| Compound | Case | Method | Remark | Result |
|---|---|---|---|---|
| TiN(100) (clean surface) | reaction RuO4 → RuO3* + O* at a full inhibitor layer of methanesulfonic acid (bound by MeSO3H → CH3SO3* + ½ H2; 5.6 per nm²), less one molecule per cell,, 1.78 nm² cell, gas at 10 Pa | transition-state theory on rev-vdW-DF2//r2SCAN+rVV10 | not checked against measurements; a higher saddle may lie on the way; no saddle was found; the products lie above the transition state; with estimated vibrations | log10 of the forward rate per site in s⁻¹, ignoring the reverse reaction (250 °C) -2.1 |
| pristine W(110) | reaction HfCl4 → HfCl3* + Cl* at a full inhibitor layer of benzoic acid (bound by PhCOOH → C7H5O2* + ½ H2; 2.0 per nm²), 1.48 nm² cell, gas at 10 Pa | transition-state theory on rev-vdW-DF2//r2SCAN+rVV10 | not checked against measurements; from a constrained structure, not a true saddle; no saddle was found; the inhibitors move aside, over an unknown barrier; with estimated vibrations | log10 of the forward rate per site in s⁻¹, ignoring the reverse reaction (250 °C) 3.6 |
| bare Si-Co-Si-terminated CoSi2(111) surface | reaction MoCl5 → MoCl4* + Cl* at a full inhibitor layer of (dimethylamino)trimethylsilane (bound by SiMe3(NMe2) → SiC5H14N* + H*; 2.7 per nm²), less one molecule per cell,, 1.10 nm² cell, gas at 10 Pa | transition-state theory on rev-vdW-DF2//r2SCAN+rVV10 | not checked against measurements; from a constrained structure, not a true saddle; the adsorbed precursor is ionized, so this holds only at about one per cell; with estimated vibrations | log10 of the forward rate per site in s⁻¹, ignoring the reverse reaction (400 °C) 4.1 |
| pristine Mo(110) | reaction MoO2Cl2 → MoO2Cl* + Cl* at a full inhibitor layer of benzoic acid (bound by PhCOOH → C7H5O2* + ½ H2; 2.0 per nm²), less one molecule per cell,, 1.54 nm² cell, gas at 10 Pa | transition-state theory on optB88-vdW//r2SCAN+rVV10 | not checked against measurements; with estimated vibrations | log10 of the forward rate per site in s⁻¹, ignoring the reverse reaction (400 °C) 4.2 |